Calculated properties

HSE06 on r2SCAN geometries predicts that an O atom (bonded to 1 In, 2 Ga and 1 Zn at 1.87 to 2.27 Å) in am-InGaZnO4 (quenched, defect-free, sample ID 6) (remark: such values missed their lab check; a learned potential made the glass) has a ¹⁷O quadrupole coupling constant (C_Q) of 2.81 MHz.